Calculated properties

r²SCAN+rVV10 gives the (101) face of Cu3SbTe4 (space group #121) a surface formation energy of 0.5 J/m^2. Meep, on r²SCAN gives Ca7Ga3N2 (space group #65) a contrast for dense lines and spaces on the mask of 95.3 % and a mask's best-focus shift between two pitches of 16.2 nm. r2SCAN meta-GGA predicts that ZnTiN2 (space group Pna21) (remark: without LO-TO splitting) has a highest phonon wavenumber at q = 0 (without LO–TO splitting) of 770 cm^-1. r2SCAN meta-GGA predicts that the (010) face of Li2Tl2GeTe4 (space group #72) has a surface formation energy of 0.1 J/m^2. HSE06 hybrid DFT gives MnIrO4 (space group #109) (temperature: 300) a proportion of heat-carrying phonon scattering due to 4-phonon interactions at 300 K (Peierls-Boltzmann equation, HSE06 hybrid functional) of 2.0 % and a phonon mean free path at 50% cumulative lattice thermal conductivity at 300 K (BTE, HSE06) of 184.6 nm. r2SCAN meta-GGA predicts that CaAs2P (space group P-1) has a computed band-gap energy of 0.0 eV. r2SCAN meta-GGA predicts that PtZnGe (space group #216) has a bulk elastic modulus of 133 GPa. r²SCAN+rVV10 predicts that Ga4SnSb2Se (space group I-42m) has an εs of 18.